compound; symmetry; system; functional; remark; result
K adatom on a free-standing 1T-TiS2 monolayer with a nearest-neighbour S divacancy across the layer, one vacancy in the top and one in the bottom face; -; where it lands; r2SCAN+rVV10; -; "Bader effective charge of K, positive for electron loss 0.90 e; shortest potassium–sulfur distance 3.30 angstrom; shortest potassium–titanium distance 3.76 angstrom"
AlSb; F-43m; tin on the aluminum site (SnAl), charge +1, no free-carrier scattering, 1e20 defects/cm³; HSE06 (partly with r2SCAN force constants) + T-matrix and Boltzmann transport; "the same calculation in r2SCAN missed its lab check on dopants that give free carriers; the defect's scattering is probably a little low"; "κ_lat(200 K) 45.7 W m⁻¹ K⁻¹; κ_lat(400 K) 26.6 W m⁻¹ K⁻¹; κ_lat(600 K) 18.5 W m⁻¹ K⁻¹"
bare (110) face of molybdenum; -; "reaction [C6H5N]H* + Mo(NtBu)2(NMe2)2 → [C6H5N]Mo(NtBu)2(NMe2)* + HNMe2 (Mo(NtBu)2(NMe2)2 = bis(tert-butylimido)bis(dimethylamido)molybdenum) at a full inhibitor layer of aniline (bound by aniline → C6H6N* + ½ H2; 2.6 per nm²), 1.54 nm² cell"; rev-vdW-DF2//r2SCAN+rVV10; not checked against measurements; "reaction energy from the separated reactants to the adsorbed products 0.52 eV; ΔE_r for non-interacting reactants going to non-interacting products -0.34 eV"
theta-Al2O3; C2/m; vacancy of Al, in its lowest form at each charge; DFT (r2SCAN); "a doubtful state; not checked against measurements"; "relaxation volume (charge state -3, electron reservoir at the VBM) -0.7 Å3; relaxation volume ΔV_rel of the -3 charge state, Fermi energy at the conduction band edge -22.3 Å3; strain derivative of the defect formation energy, dE_f/dε, for biaxial tension in the (001) plane, q = -3, E_F at the VBM 205 meV/%; linear coefficient of E_f(ε) for uniaxial stress in the [100] direction, ε > 0 in tension, charge state -3, ε_F at the VBM -33 meV/%"
monoclinic HfO2(010) between TiN(001) electrodes with 3.7 more O per nm²; -; "O atom (bonded to 2 Ti at 1.80 to 2.65 Å and 1 Hf at 1.96 Å; bonded to the added Ti; 1.8 Å into the monoclinic HfO2(010) from the electrode's outer plane) at Ti on Hf's site (3.2 Å into the monoclinic HfO2(010) from the electrode's outer plane) in a stack"; PBEsol ΔSCF on r2SCAN geometries; "atoms' shifts narrowly missed their lab check; one small model of the interface"; "O 1s BE shift vs. the same atom without the defect -0.54 eV; initial-state contribution to the O 1s core-level shift relative to the same atom without the defect -0.28 eV; final-state (screening) contribution to the O 1s binding energy shift relative to the same atom in the defect-free structure -0.26 eV"
alpha-GaN; -; nitrogen–nitrogen defect pair (N_i–N_i), charge 0, atom: Ga with 5 N at 1.98 to 2.04 Å, 2.0 Å from the defect; DFT (r2SCAN); -; "QTAIM atomic charge of Ga in the ground state 1.68 e; Δq_Bader(Ga) relative to the pristine bulk 0.07 e"
bare (0001) face of ruthenium; -; "reaction [C4H9S]* + Hf(OiPr)4 → OiPr* + [C4H9S]Hf(OiPr)3 (Hf(OiPr)4 = tetraisopropoxohafnium) at a full inhibitor layer of butanethiol (bound by BuSH → C4H9S* + ½ H2; 5.7 per nm²), 1.57 nm² cell"; r2SCAN+rVV10; "not checked against measurements; a structure isn't fully relaxed; a surface atom is drawn up, over an unknown barrier; an inhibitor lifts off the surface, over an unknown barrier; from a constrained structure, not a true saddle"; "E_TS − E(separated reactants) 6.21 eV; activation barrier from the adsorbed state 7.06 eV"
amorphous In-Ga-Zn oxide (In:Ga:Zn = 3:1:2); -; "Zn atom (neighbours O at 1.85, 1.94, 1.99 and 2.28 Å; nearest metal Zn at 2.78 Å; 2.86 Å from the defect) at an O vacancy (charge +2; the missing O was bonded to 1 In, 1 Ga and 2 Zn; nearest metals Zn at 2.6 Å, Zn at 2.9 Å, Ga at 3.1 Å, In at 3.1 Å and In at 3.4 Å)"; HSE06 ΔSCF on r2SCAN geometries; "not checked against measurements; a learned potential made the glass; includes a lasting rearrangement of the glass; without the cell's charged background, about 0.2 eV higher per unit of positive charge"; Zn 2p core-level binding energy shift relative to the Zn average in the defect-free film 0.49 eV
one nitrogen atom introduced into the amorphous Ti37Al27C36 structure; -; in one cell, at the most stable site, with nearby atoms Al 1.95, Ti 2.04, Ti 2.07, Ti 2.16, Ti 2.23, Ti 2.50 Å away, without zero-point energy; DFT (r2SCAN); "not checked against measurements; the glass itself settled at a site, which makes this unsure; a learned potential made the glass"; solution energy per atom at the most stable site relative to N2 gas -2.55 eV
wurtzite BeO; P63mc; silicon on the oxygen site (SiO); r2SCAN with HSE06 band edges; the host's gap may be too narrow; "(+/0) defect level above the top of the valence band 4.96 eV; (+/0) defect level below the bottom of the conduction band 4.60 eV; (0/-) defect level above the top of the valence band 5.89 eV; (0/-) defect level below the bottom of the conduction band 3.67 eV; (-/2-) defect level above the top of the valence band 6.71 eV; (-/2-) defect level below the bottom of the conduction band 2.85 eV"
Si(110) with 100% of its topmost atoms present as Si–H (one H each); -; band of the symmetric Si-C stretch of CH3 bonded to Si (one mode per cell) at the reacting site after the step Si-H* + SiMe3(NMe2) → Si-SiMe3* + HNMe2, 1.3 nm² cell; r2SCAN+rVV10; the product may have lower forms; "d_avg of the bonds involved in the stretching mode 1.875 angstrom; Cartesian force constant of the bonded pair projected onto the bond axis 13.9 eV/Å²; share of the assigned vibration in the band 78 %"
MnP-type PtSi(010)–Cl–MnP-type PtSi(010) junction with 7.5 Cl atoms per nm²; -; listed from the bottom up, close-packed rows parallel; PBEsol with spin–orbit coupling + Landauer transport; "the same calculation in r2SCAN missed its lab check on sharp joins of pure metals; an idealized interface; a lower structure may exist"; "RA 11.1 fΩ m²; mean electron reflection probability 81.8 %; areal Landauer conductance 0.07355 ×10¹⁵ S/m²"
the gas-phase dissociative electron attachment e⁻ + RuH2(CO) → RuH(CO)⁻ + H; -; -; B2GP-PLYP-D3(BJ)//ωB97X-D3(BJ); "not checked against measurements; a ground state's spin is unsure; spin-contaminated"; reaction threshold energy from thermochemistry at 0 K 1.84 eV
Ge(100)-(2×1), with one OH and one H on each dimer, and every OH on the same side of the row; -; reaction O-H* + SiH3(NiPr2) → O-SiH3* + HNiPr2 (first ligand exchange), 1.28 nm² cell; HSE06-D3(BJ)//r2SCAN+rVV10; "r2SCAN+rVV10 missed its lab check on barriers; a higher saddle may lie on the way"; "activation energy from the adsorbed state 0.53 eV; saddle-point energy relative to the separated reactants -0.23 eV"
a-InGaO (In:Ga = 1:5); -; O atom (bonded to 1 In and 2 Ga at 1.84 to 2.30 Å), defect-free, quenched sample 1; DFT (r2SCAN); "such values missed their lab check; a learned potential made the glass"; "C_Q(¹⁷O) 4.41 MHz; electric-field-gradient (EFG) asymmetry η 0.88"
oxidation of the Si–Ge bond in the SiGe cluster model SiH2(OH)-Ge(GeH3)3 by HO2⁻ in water; -; 3 further explicit waters, etchant at 1 mol/L, multistep oxidation; ωB97M-V/SMD//B3LYP-D4; this method missed its lab check; "ΔG(separated reactants → reactant complex) at 25 °C -7.0 kJ/mol; activation free energy from the separated reactants to the first transition state (Si–O bond formation) at 25 °C 20.2 kJ/mol; free energy ΔG of the reaction intermediate referenced to infinitely separated reactants (adduct, 25 °C) -7.0 kJ/mol; Gibbs free energy of TS2 (Ge–O bond formation, Si–Ge and O–O bond cleavage, H transfer) relative to the separated reactants at 25 °C 12.1 kJ/mol; Gibbs free energy of the product complex relative to the separated reactants at 25 °C -445.8 kJ/mol"